At the HSE06+D3(BJ) level, a sheet of Zr3VS8 in R-3m (1 layer) (remark: doubtful: it includes the strain energy of another functional's geometry) shows an energy of formation of -1.49 eV per atom. According to MACE-MPA-0 (machine-learned potential), Sr5CaO6 in C2/m has an energy of formation of -2.88 eV per atom. At the DFT-PBEsol level, Fe5Ni6Ga in C2/m shows an energy of formation of -0.11 eV per atom. According to DFT (LDA), Zr3S2Te4 in P3m1 has an energy of formation of -1.15 eV per atom.